| formula | symmetry | theory | result |
|---|---|---|---|
| YMnB4 | Pbam | r2SCAN | mean Bader charge (Y) 1.76 e; mean Bader charge (Mn) 0.70 e; mean Bader charge (B) -0.61 e |
| LaMg8Ir4 | I4/mmm | r2SCAN | mean Bader charge (La) 1.32 e; mean Bader charge (Mg) 1.42 e; mean Bader charge (Ir) -3.18 e |